According to MS-B86bl, the point defect Ga_{Si} in Mg2SiTe4 in I-42m (1 in every 8 substituted) has a computed largest gap near EF of 1.921 eV and a computed energy of the lowest unoccupied state relative to the highest occupied state of 0.000 eV.